[LAK] TaNbCo4Al2 (P4/mmm): DOS within ~0.4 eV of EF = 0.225 states/eV per atom, spin polarization near the Fermi level = 90.19 %, largest on-site spin moment = 1.273 Bohr magnetons
[DFT-PBEsol] YCo4Al (P-6m2), point defect Pt(Co) (6-fold site), 1 in 24: DOS within ~0.4 eV of EF = 1.108 states/eV per atom, spin polarization near the Fermi level = -50.98 %, total spin magnetic moment of the cell = 24.16 Bohr magnetons, largest on-site spin moment = 1.377 Bohr magnetons
[DFT-HSE06] Ca2Pt2Sn (C2/m): DOS within ~0.4 eV of EF = 0.352 states/eV per atom
[DFT-r2SCAN] InAl3B4As8 (Cm), point defect Sb(As) (site 6 of 8), 1 in 24: DOS within ~0.4 eV of EF = 0.049 states/eV per atom
[DFT (LDA)] HfZrPtTe6 (P3m1), point defect V(Te) (q = 0) (site 4 of 6), 36-atom cell: DOS within ~0.4 eV of EF = 0.357 states/eV per atom
[DFT-PBEsol] Ca2FeIrO6 (C2/m), point defect V(Fe) (q = 0), 40-atom cell (remark: not the ground state; doubtful): DOS within ~0.4 eV of EF = 0.578 states/eV per atom, spin polarization near the Fermi level = -19.20 %, total spin magnetic moment of the cell = 6.859 Bohr magnetons, largest on-site spin moment = 2.073 Bohr magnetons
[DFT (LDA)] Co2Al5 (P63/mmc): DOS within ~0.4 eV of EF = 0.281 states/eV per atom
[DFT-PBEsol] Ti3Pt2PdZnIn2 (Amm2), point defect C(i) (q = 0), 27-atom cell: DOS within ~0.4 eV of EF = 0.609 states/eV per atom
[r2SCAN+rVV10] RuIr2 (Immm): DOS within ~0.4 eV of EF = 0.865 states/eV per atom
[HISS] TaSn2PtSe8 (Pm): DOS within ~0.4 eV of EF = 0.161 states/eV per atom
[HSEsol] HfIrGa5 (P4/mmm): DOS within ~0.4 eV of EF = 0.286 states/eV per atom
[DFT-r2SCAN] Ca2Au3Ga4Al (C222): DOS within ~0.4 eV of EF = 0.388 states/eV per atom